Within PBE0-D3(BJ)/SMD//B3LYP-D4, Si-O hydrolysis aided by F⁻ (aqueous, SiO2 modeled as the cluster Si(OSiH3)2F-OSiH3) (3 additional explicit water molecules, 1 M etchant, associative mechanism) (remark: this method missed its lab check; the change with temperature is unreliable) is found to have a log10 of the reaction rate per bond in 1/s from the Eyring equation at 80 °C with 1 M etchant of 3.2.
Within ωB97M-V/C-PCM//B3LYP-D4, the aqueous cleavage of the Si-Si bond of Si(OH)3-SiH3 (a cluster model of silicon) by OH⁻ (6 further explicit waters, etchant at 1 mol/L, associative path) (remark: this method missed its lab check; the change with temperature is unreliable) is found to have a log10 of the reaction rate per bond in 1/s from the Eyring equation at 80 °C with 1 M etchant of 4.8.
Within PBE0-D3(BJ)/SMD//B3LYP-D4, the aqueous cleavage of the Ge-O bond of Ge(OH)3-OSiH3 (a cluster model of SiGe's oxide) by acid hydrolysis with H3O⁺ (3 further explicit waters, etchant at 1 mol/L, associative path) (remark: this method missed its lab check; the change with temperature is unreliable; probably too high, as the hydronium must stay beside the bond) is found to have a log10 of the reaction rate per bond in 1/s from the Eyring equation at 80 °C with 1 M etchant of 2.2 and a log10 of the reaction rate per bond in 1/s from the Eyring equation at 160 °C with 1 M etchant of 2.2.
Within r2SCAN-D4/SMD//B3LYP-D4, the aqueous cleavage of the Si-O bond of Si(OH)3-OSi(OH)3 (a cluster model of SiO2) by water (helped by acetic acid) (3 additional explicit water molecules, 1 M etchant, associative mechanism) (remark: this method missed its lab check; the change with temperature is unreliable) is found to have a log10 of the reaction rate per bond in 1/s from the Eyring equation at 80 °C with 1 M etchant of 0.9.
Si–Si bond cleavage in the silicon cluster model Si(SiH3)(OH)2-SiH3 by HF2⁻ in the presence of NH4⁺ in aqueous solution (3 additional explicit water molecules, 1 M preassociated etchant, associative pathway) was studied in ωB97M-V/C-PCM//B3LYP-D4 (remark: this method missed its lab check; the change with temperature is unreliable), where its per-bond log10 TST rate (rate in s⁻¹) for 1 M preassociated etchant at T = 80 °C equals 3.5.
Within ωB97M-V/C-PCM//B3LYP-D4, breaking of the Si–O bond in the SiO2 model compound Si(OSiH3)2F-OSiH3 by HF combined with HCl under aqueous conditions (3 additional explicit water molecules, 1 M preassociated etchant, associative pathway) (remark: this method missed its lab check; the change with temperature is unreliable) is found to have a per-bond log10 TST rate (rate in s⁻¹) for 1 M preassociated etchant at T = 80 °C of 0.1.
Within LC-ωPBE-D3(BJ)/SMD//B3LYP-D4, the aqueous oxidation of the Si-C bond of Si(OSiH3)3-CH3 (a cluster model of a low-k organosilicate) by H2O2 with F⁻ (3 additional explicit water molecules, 1 M preassociated etchant, stepwise oxidation) (remark: this method missed its lab check; the change with temperature is unreliable) is found to have a per-bond log10 TST rate (rate in s⁻¹) for 1 M preassociated etchant at T = 80 °C of -15.3.
Si-Ge hydrolysis aided by F⁻ (aqueous, SiGe modeled as the cluster Si(GeH3)(OH)2-GeH3) (extra explicit H2O: 3, etchant: 1 mol/L, pathway: direct, no adduct) was studied in PBE0-D3(BJ)/SMD//B3LYP-D4 (remark: this method missed its lab check; the change with temperature is unreliable; ωB97M-V's barriers for Ge and SiGe are far above those from measured etch rates), where its log10 of the reaction rate per bond in 1/s from the Eyring equation at 80 °C with 1 M etchant equals 2.0.
Within DLPNO-CCSD(T)/CBS//B3LYP-D4 plus ωB97M-V/SMD solvation, the aqueous-phase hydrolysis of the Si-C linkage by H3O⁺ in the Si(OH)F2-CH3 cluster representing a low-κ organosilicate dielectric (3 additional explicit water molecules, 1 M etchant, associative mechanism) (remark: this method missed its lab check; the change with temperature is unreliable; probably too high, as the hydronium must stay beside the bond) is found to have a log10 of the reaction rate per bond in 1/s from the Eyring equation at 80 °C with 1 M etchant of -18.6 and a log10 of the reaction rate per bond in 1/s from the Eyring equation at 160 °C with 1 M etchant of -14.6.
Within ωB97M-V/C-PCM//B3LYP-D4, Si–O bond cleavage by aqueous NH2O⁻ in the low-k organosilicate cluster model Si(OSiH3)2(CH3)-OSiH3 (3 additional explicit water molecules, 1 M etchant, associative mechanism) (remark: this method missed its lab check; the change with temperature is unreliable) is found to have a log10 of the reaction rate per bond in 1/s from the Eyring equation at 80 °C with 1 M etchant of 4.5.
Within PBE0-D3(BJ)/SMD//B3LYP-D4, the hydrolysis of the Si–O bond of Si(CH3)2F-OSiH3 (a low-k organosilicate cluster model) in aqueous solution (associative pathway in pure water, 3 extra explicit H2O) (remark: this method missed its lab check; the change with temperature is unreliable; a lower path may exist) is found to have a log10 of the per-bond transition state theory rate in s⁻¹ at 80 °C in pure H2O of -3.9 and a log10 of the per-bond transition state theory rate in s⁻¹ at 160 °C in pure H2O of -2.5.
the breaking of the Si–O bond by aqueous HF in a Si(NH2)2(OH)-OSiH3 cluster representing silicon oxynitride (3 additional explicit water molecules, 1 M etchant, associative mechanism) was studied in ωB97M-V/C-PCM//B3LYP-D4 (remark: this method missed its lab check; the change with temperature is unreliable; probably overstates the barrier, as another protonated group would leave first), where its log10 of the reaction rate per bond in 1/s from the Eyring equation at 80 °C with 1 M etchant equals 2.3.
Within PBE0-D3(BJ)/SMD//B3LYP-D4, the aqueous cleavage of the Si-O bond of Si(OSiH3)2(CH3)-OSiH3 (a cluster model of a low-k organosilicate) by H2SO4 (3 further explicit waters, etchant at 1 mol/L, its parts already together, associative path) (remark: this method missed its lab check; the change with temperature is unreliable) is found to have a per-bond log10 TST rate (rate in s⁻¹) for 1 M preassociated etchant at T = 80 °C of -1.9 and a per-bond log10 TST rate (rate in s⁻¹) for 1 M preassociated etchant at T = 160 °C of -1.0.
Within ωB97M-V/C-PCM//B3LYP-D4, the aqueous oxidation of the Si-H bond of Si(OH)3-H by HO2⁻ (3 further explicit waters, etchant at 1 mol/L, multistep oxidation) (remark: this method missed its lab check; the change with temperature is unreliable; probably too high, as this functional overestimates saddles with a long O-O bond) is found to have a log10 of the reaction rate per bond in 1/s from the Eyring equation at 80 °C with 1 M etchant of 3.6.
Within LC-ωPBE-D3(BJ)/SMD//B3LYP-D4, the neutral hydrolysis of the Si-N bond in the silicon oxynitride cluster model Si(OSiH3)2(OH)-NHSiH3 in water (associative pathway in pure water, 3 extra explicit H2O) (remark: this method missed its lab check; the change with temperature is unreliable; ωB97M-V's Si-N barriers are far below those from measured etch rates) is found to have a log10 of the per-bond transition state theory rate in s⁻¹ at 80 °C in pure H2O of -0.8 and a log10 of the per-bond transition state theory rate in s⁻¹ at 160 °C in pure H2O of -0.2.
the aqueous cleavage of the Si-Si bond of Si(OH)3-SiH3 (a cluster model of silicon) by water (helped by H3PO4) (3 further explicit waters, etchant at 1 mol/L, associative path) was studied in ωB97M-V/C-PCM//B3LYP-D4 (remark: this method missed its lab check; the change with temperature is unreliable), where its log10 of the reaction rate per bond in 1/s from the Eyring equation at 80 °C with 1 M etchant equals -4.1 and its log10 of the reaction rate per bond in 1/s from the Eyring equation at 160 °C with 1 M etchant equals -2.8.